Computed values

DD-PBE0 on HSE06 geometries gives the Ta_Si defect in Si (charge -1, spin 1, about Td symmetry, nucleus: Ta with 4 Si at 2.49 Å, part of the defect and with the most spin) (remark: transition-metal guests' couplings missed their lab check; much of the isotropic part may be the PAW potential's error; the PAW potential made test molecules' isotropic parts too large; the orbital term is left out, and may be large; the isotropic part lacks core polarization) a ¹⁸¹Ta isotropic hyperfine constant a of -111 MHz.